DFT results

* polar orthorhombic Hf0.5Zr0.5O2(111) thin film (space group Pca2_1) with platinum (111) top and bottom electrodes shorted together, 6 cation planes thick, ordered alloy, fcc Pt strained to fit the film, abrupt single-domain model, polarization counted from cubic fluorite, with 1/2 O removed for each outermost cation at its top interface, polarized toward the top interface: r2SCAN+rVV10 (remark: not checked against measurements; an electrode reconstructed) ratio of the out-of-plane polarization in the middle of the film to that of the bulk 93 %